Computed values

[PBEsol] HgGaAlTe2Se2 [C2]: formation enthalpy = -0.43 eV per atom
[r2SCAN] B2 PdIn, ε_biax = +2% in the (111) plane (remark: without LO-TO splitting): maximum zone-center phonon frequency (no LO-TO splitting) = 153 cm-1
[SCAN] Cu4TiS4 [I-42m, tetragonal] (remark: doubtful: it includes the strain energy of another functional's geometry): formation enthalpy = -0.74 eV per atom
[PBEsol+SOC] Ba2FeAuN [P4/mmm]: near-Fermi-level density of states (DOS, window half-width ≈ 0.2 eV) = 1.064 states/eV per atom, maximum local spin moment = 1.417 μ_B, largest single-atom μ_orb (magnitude) = 0.174 μ_B
[PET-MAD-S 1.6 (machine-learned potential)] TiSn3O8 [Immm, orthorhombic]: V/N = 11.7 Å3/atom
[PBEsol] CaLuZn4 [F-43m]: electron-phonon resistivity at 300 K = 18.4 μΩ cm
[MS2] Cu6InSb [P-6m2, hexagonal]: near-Fermi-level density of states (DOS, window half-width ≈ 0.2 eV) = 0.306 states/eV per atom
[r2SCAN] CaCuPtSi2 [I-4m2], -1.2% biaxial strain in the (001) plane: lowest optical-branch frequency at the BZ center (negative for an imaginary mode) = 107.3 cm-1